compound; space group; system; method; shear sound speed (polycrystalline) [km/s]; Debye temperature (elastic) [K]
CuAu-ordered GaP0.5As0.5; P-4m2, no. 115; (001) in-plane biaxial strain of +0.75%; DFT-PBEsol; 3.165; 375.7
B3N2As; I-4m2, no. 119; -; DFT-PBEsol; 6.921; 1128
Ag3Pb; Pm-3m; -; DFT-PBE; 1.226; 149.9
ordered Sc0.5Al0.5N; P3m1, no. 156; (0001) in-plane biaxial strain of -1.5%; DFT-PBEsol; 4.324; 629.0